HISS predicts that interstitial H in amorphous In-Sn oxide (In:Sn = 1:1) (mean over sites) (remark: a learned potential made the glass; not checked against measurements; some of its traps are shallow in r2SCAN, and may ionise in a larger cell) has a (-/+) charge transition level below the CBM of -0.63 eV and a (+1/-1) charge transition level below the conduction band minimum, after any downhill hop in each charge state of -0.65 eV. r2SCAN+rVV10 gives the reaction O-H* + SiCl4 → O-SiCl3* + HCl (first ligand exchange) on hydroxylated β-Ga2O3(010), with 5.8 terminal OH and 5.8 bridging OH per nm² (1.37 nm² surface cell) an energy of the slab's highest occupied state with respect to vacuum prior to reaction of -6.92 eV, a slab LUMO energy relative to vacuum before the reaction step of -3.52 eV, a post-reaction HOMO level of the slab relative to E_vac (any gaseous by-product removed) of -7.45 eV and a slab LUMO energy relative to vacuum after the reaction step (any gaseous product removed) of -4.03 eV. HSE06 on r2SCAN+rVV10 geometries predicts that Al-doped wurtzite ZnO with Al on 8.33% of cation sites and charge-compensating vacancies on 4.17% of cation sites (zero stress, single Zn42Al4O48 SQS, homogeneous polarization switching via the nonpolar h-BN-like phase) (remark: not checked against measurements) has a polarization reversal barrier of 103.7 meV per formula unit. PBE0-D3(BJ)//ωB97X-D3(BJ) predicts that the formation of CoH(tmeda)Cl and SiCl(CH3)3 from Co(tmeda)Cl2 and SiH(CH3)3 by gas-phase ligand exchange (tmeda: tetramethylethylenediamine) (remark: not checked against measurements) has a transition-state enthalpy relative to the free reactants at 298 K for the quartet pathway of 93.5 kJ/mol. LC-ωPBE-D3(BJ)/SMD//B3LYP-D4 predicts that aqueous H2O2 oxidation, with HCl participating, of the Ge–Si bond in a cluster mimicking SiGe (GeH3-SiH3) (3 additional explicit water molecules, 1 M preassociated etchant, single-step oxidation) (remark: this method missed its lab check; ωB97M-V's barriers for Ge and SiGe are far above those from measured etch rates) has a Gibbs free energy barrier at 25 °C (largest rise from the reactants or any preceding minimum) of 152.9 kJ/mol and a log10 of the Eyring rate constant per bond (s⁻¹) at 25 °C and 1 M preassociated etchant of -14.0. r2SCAN on r2SCAN+rVV10 geometries gives a C atom (bonded to O and Mo, and to O of the surface) of intact adsorbed Mo(CO)6 on clean MgO(100) (at a coverage of 0.71/nm²) (remark: a bond of the surface opens) an atoms-in-molecules (AIM) charge on C in the ground state of 1.08 e. PBEsol on HSE06 geometries gives an O vacancy defect next to a La atom occupying a Hf lattice site in ferroelectric orthorhombic HfO2 (charge 0, spin 1/2, on the O site with 3 Hf at a mean 2.10 Å, about C1 symmetry, nucleus: Hf with 6 O at 2.03 to 2.21 Å, 3.57 Å from the atom with the most spin) (remark: hardly checked against measurements for such a metal; the electron may be partly the host's own; the orbital term is left out, and may be large; the isotropic part lacks core polarization) an isotropic hyperfine coupling constant of ¹⁷⁷Hf of 76.5 MHz and an axial part (A∥ − A_iso)/2 of the ¹⁷⁷Hf hyperfine tensor of 9.76 MHz. RPBE on rescaled rev-vdW-DF2 geometries gives substitutional S at the Si site 5.1 Å below the Si/Ti-terminated Ti5Si3(0001) surface (remark: the same calculation in rev-vdW-DF2 missed its lab check on pure metals; not fully relaxed) a S-for-Si substitutional energy with μ(S) = E(H2S, gas) − E(H2, gas) and μ(Si) = E(solid Si) per atom of -0.08 eV. RPBE on rescaled rev-vdW-DF2 geometries gives one Zr atom replacing one Si atom 0.5 Å under the Si-terminated (112) face of WSi2 in its tetragonal form (Zr moves off-site on relaxation) (remark: the same calculation in rev-vdW-DF2 missed its lab check on pure metals) a substitutional formation energy E_form (Zr supplied by solid zirconium, Si removed to solid silicon) of -0.27 eV and a ΔE_seg (this site minus the equivalent site at 4.4 Å depth) of -1.68 eV. rev-vdW-DF2 gives a single Au adatom on β-Si3N4(10-10) with 4.5 NH2 and 4.5 NH per nm² (before reaction with the surface) (remark: the same calculation in r2SCAN+rVV10 missed its lab check; may include a change of the surface itself) a binding energy relative to the free atom (positive = bound) of 1.16 eV. r2SCAN predicts that Se on O's site in ZrSiO4 in I41/amd has a shortest Se–O bond length, q = +6 of 1.64 Å, an off-centre displacement of the Se atom at charge +6 of 1.47 Å, a shortest Se–O bond length, q = +5 of 1.66 Å, an off-centre displacement of the Se atom at charge +5 of 1.25 Å, a shortest Se–O bond length, q = +4 of 1.71 Å and an off-centre displacement of the Se atom at charge +4 of 1.10 Å. PBEsol gives interfacial Cu in the Ir(111)/bcc-Ta(110) coincidence-lattice supercell (area per solute 0.77 nm², surface cell ratio 6:5, relative rotation 19.5°, residual Ta strain 0.8% / -1.3%) (remark: not checked against measurements; an idealized interface, with no sites tried inside the Ta) a segregation energy at the most stable site, relative to a substitutional site in bulk Ir (negative = favorable segregation) of -0.19 eV.